First-principles data

crystal & symmetry & system & theory & remark & result \\
\hline
PdSe2 & Pa-3 & Mn substituting for Pd, 1 in 8 & PBEsol & - & substitution energy -0.45 eV \\
O6 Sn1 Sr2 Ti1 & Fm-3m, #225 & - & PBEsol & - & volume 12.6 Å³ per atom \\
RbCu2VS4 & Ama2 & Te substituting for S (next to 2 Cu and 1 V), 1 in 16 & LDA & doubtful: it includes the strain energy of another functional's geometry & substitution energy 1.18 eV \\
YPd6Cu6 & C2/m & Au substituting for Pd (site 3 of 3), 1 in 12 & HSE06 & - & density of states within about 0.4 eV of the Fermi level 0.249 states/eV per atom \\